We ran SevenNet-l3i5+D3(BJ) (machine-learned potential) on Ca6SnGeO2 (Pmma) (2 + 2 superlattice) and found that its K0 is 70 GPa.